| Compound | Functional | Remark | Result |
|---|---|---|---|
| the gas-phase reaction SnEt4 + H2O → SnEt3(OH) + C2H6 | ωB97M(2)//PBE0-D3(BJ) | not checked against measurements; the barrier from the reactants' complex may be much higher | ΔH‡ (298 K), one step, relative to separated reactants 141.8 kJ mol⁻¹ |
| the gas-phase reaction BiH2(vinyl) → BiH3 + C2H2 | PBE0-D3(BJ)//ωB97M-V | not checked against measurements; a lower saddle may have been missed | Δ‡H at 298 K (one step) 274.3 kJ mol⁻¹ |